IrCuB in Fdd2, neutral Ir-on-B antisite, 24-atom cell, from the pure elements; vdW-DF3-opt1 (remark: doubtful: it includes the strain energy of another functional's geometry); formation energy: 4.16 eV
Ge4SSe3 in Cmc2_1, two-dimensional structure, thickness 1 layer; HLE16; mean electron effective mass: 0.23 m_e
Ta-Pd compound TaPd in P4/nmm, Pd-site Bi (Bi_Pd), 1/16 substitution; DFT-r2SCAN; substitution energy: 2.43 eV
Nb4VGe3 in I4/mcm, (101) surface, 11.2 Å film; PET-MAD-S 1.6 (machine-learned potential); surface energy: 2.21 J/m2
In3GaPAs3 in Cm, (010) surface, 10.5 Å film; DFT-r2SCAN; ionization energy: 5.19 eV
Ca2MgAsBi in Cmc21; DFT-HSE06; volume: 28.8 Å³/atom
Zr2Mo2C3 in R3m, (11-20) surface, 6.3 Å film; DFT-PBEsol; density of states within about 0.2 eV of the Fermi level: 0.701 states/eV per atom
Ir-Ag-Cu-Al compound IrAgCu2Al4 in P3m1, neutral Al on the Ag site (Al_Ag), 32-atom supercell, referenced to the pure elements; DFT (LDA) (remark: doubtful: it includes the strain energy of another functional's geometry); formation energy: 0.10 eV